Computed values

formula; symmetry; system; method; remark; net spin moment of the cell [μB]; largest spin moment on one atom [μB]
YSc2InN4; R3m; neutral Y vacancy, 32-atom cell; PBE; doubtful; 0.467; 0.177